Calculated properties

Calculations on a sodium dopant on a silicon site in zinc-blende Si0.5Ge0.5 (on 1 of 27 sublattice sites) with TASK (remark: doubtful: the moment doesn't fit the electron count, so bands are partly filled on this k-mesh) yield a net spin moment of the cell of 1.248 μB and a largest spin moment on one atom of 0.137 μB.
With HSE12s, we obtain for a neutral native silver interstitial in wurtz-kesterite Ag2FeSiS4 (calculated in a cell of 32 atoms) a net spin moment of the cell of 15 μB and a largest spin moment on one atom of 3.504 μB.
With PBEsol, we obtain for the neutral tungsten vacancy in FrLiWO4 (I-4, No. 82) (calculated in a cell of 28 atoms) (remark: doubtful: the cell's symmetry or starting geometry may have kept it from a lower structure) a net spin moment of the cell of 5.999 μB and a largest spin moment on one atom of 1.218 μB.
Calculations on neutral copper in an interstitial position in BaCrSeO6 (C2, No. 5) (calculated in a cell of 27 atoms) with r²SCAN (remark: doubtful) yield a net spin moment of the cell of 6.999 μB and a largest spin moment on one atom of 2.793 μB.